Computed values

## delafossite CuGaO2 in R-3m, +3.6% uniaxial strain along [0001]
MS2 results
remark: doubtful
hole mass (harmonic mean over directions): 1.131 m_e

## YLuP2O8 in I-4m2
mBJ results
remark: doubtful
hole mass (harmonic mean over directions): 4.243 m_e

## zinc-blende boron phosphide, uniaxial [001] strain of +1.6%
r2SCAN results
hole mass (harmonic mean over directions): 0.264 m_e
energy relative to the unstrained cell: 3.086 meV/atom
uniaxial stress, positive in tension: 5.415 GPa

## tetragonal ordered AlP0.75As0.25 in P-4m2
LDA results
hole mass (harmonic mean over directions): 0.322 m_e

## rock-salt magnesium sulphide
LDA results
hole mass (harmonic mean over directions): 0.480 m_e
shear modulus (Hill average): 58.46 GPa
Young's modulus (Hill average): 142.3 GPa
elastic constant C11: 165.3 GPa
elastic constant C12: 43.23 GPa

## tetragonal ordered In0.25Al0.75P in P-4m2
PBEsol results
hole mass (harmonic mean over directions): 0.306 m_e

## rhombohedral LiAsCl6 in R-3
PBEsol results
remark: doubtful
hole mass (harmonic mean over directions): 2.707 m_e

## cubic HfTi3Ni4Sn4 in P-43m
PBEsol results
hole mass (harmonic mean over directions): 0.841 m_e
shear modulus (Hill average): 75.81 GPa
Young's modulus (Hill average): 192.2 GPa
highest zone-centre vibration of the computed cell: 261.3 cm⁻¹
energy of mixing from HfNiSn and TiNiSn in the F-43m structure: 8.479 meV/atom
Poisson's ratio (Hill average): 0.268

## alpha-quartz silicon dioxide in P3121, (0001) in-plane biaxial strain of -1%
LDA results
remark: doubtful
hole mass (harmonic mean over directions): 3.422 m_e

## cubic ScNiSb in F-43m, cell parameters taken from LuNiSb
LDA results
remark: doubtful: the gap is so narrow that the bands may be inverted
hole mass (harmonic mean over directions): 0.342 m_e

## tetragonal BeZnS2 in P-4m2, uniaxial [001] strain of -2.4%
SCAN results
hole mass (harmonic mean over directions): 0.454 m_e
energy relative to the unstrained cell: 2.791 meV/atom
uniaxial stress, positive in tension: -2.108 GPa

## rock-salt calcium sulphide, uniaxially strained by +2% along [001], zero transverse strain
WC results
hole mass (harmonic mean over directions): 0.479 m_e

## rhombohedral HfSiC2 in R3m
PBE results
remark: doubtful
hole mass (harmonic mean over directions): 1.297 m_e

## tetragonal ordered AlAs0.5Sb0.5 in P-4m2, (001) in-plane biaxial strain of +1.5%
LDA results
hole mass (harmonic mean over directions): 0.163 m_e

## trigonal CaAlSiH in P3m1, -3% biaxial strain in (0001), no Poisson relaxation
PBEsol+D3 results
remark: doubtful: the gap is so narrow that the bands may be inverted
hole mass (harmonic mean over directions): 0.243 m_e

## w-BN in P63mc, at 5 GPa
WC results
hole mass (harmonic mean over directions): 0.696 m_e

## rock-salt lithium chloride
GLLB-SC results
hole mass (harmonic mean over directions): 1.236 m_e

## trigonal lanthanum oxyselenide in P-3m1, uniaxial [0001] strain of +1.5%
LDA results
hole mass (harmonic mean over directions): 0.815 m_e

## rhombohedral ordered In0.75Al0.25N in R-3m
PBEsol results
remark: doubtful
hole mass (harmonic mean over directions): 0.623 m_e

## SrCP2 in R-3m
rev-vdW-DF2 results
hole mass (harmonic mean over directions): 0.250 m_e
elastic constant C11: 32.39 GPa
elastic constant C12: 24.69 GPa
elastic constant C13: 24.75 GPa
elastic constant C33: 58.13 GPa

## zinc-blende silicon carbide, uniaxial [110] strain of -1%
PBE results
hole mass (harmonic mean over directions): 0.504 m_e
lab value: unstrained SiC (3C, F-43m): hole mass 0.45 m_e

## Na4HI3 in Pm-3m
MS2 results
remark: doubtful
hole mass (harmonic mean over directions): 2.568 m_e

## normal spinel Mg2SnO4 in Fd-3m
PBE results
remark: doubtful
hole mass (harmonic mean over directions): 0.727 m_e

## rhombohedral lithium azide in R-3m
AM05 results
remark: doubtful
hole mass (harmonic mean over directions): 2.113 m_e

## chalcopyrite Ga0.5Al0.5As in I-42d
LDA results
hole mass (harmonic mean over directions): 0.145 m_e

## otavite (cadmium carbonate)
MS2 results
hole mass (harmonic mean over directions): 1.669 m_e

## GaInN2 in I-42d
r2SCAN results
hole mass (harmonic mean over directions): 0.240 m_e

## tetragonal ordered Ga0.25Al0.75N in I-42m, (100) in-plane biaxial strain of -1.5%
GLLB-SC results
remark: doubtful
hole mass (harmonic mean over directions): 0.809 m_e

## Ca2ZnN2 in I4/mmm
LDA results
hole mass (harmonic mean over directions): 0.766 m_e

## zinc-blende gallium(III) phosphide, +1.6% biaxial strain in (001), no Poisson relaxation
AM05 results
hole mass (harmonic mean over directions): 0.196 m_e
energy relative to the unstrained cell: 5.524 meV/atom
mean in-plane stress, positive in tension: 2.858 GPa
lab value: unstrained GaP (F-43m): hole mass 0.5 m_e (mean value)

## rock-salt strontium sulphide, +1.5% biaxial strain in (001), no Poisson relaxation
PBEsol results
hole mass (harmonic mean over directions): 0.512 m_e
energy relative to the unstrained cell: 4.849 meV/atom
mean in-plane stress, positive in tension: 1.914 GPa

## rhombohedral K4ZnAs2 in R-3m, under 1.5 GPa pressure
PBEsol results
remark: doubtful
hole mass (harmonic mean over directions): 2.209 m_e